DFT results

HCO adsorbed on Ru(0001) with a precoverage of 4.9 C₂H₅ nm⁻², A = 1.02 nm²
functional: rev-vdW-DF2
remark: the layer has a lower arrangement that the search missed; the search may have missed a lower arrangement of the layer
shortest bond from adsorbate C to surface Ru: 1.97 Å
shortest bond from adsorbate O to surface Ru: 2.17 Å
C-H bond length within the adsorbate: 1.12 Å
C-O bond length within the adsorbate: 1.28 Å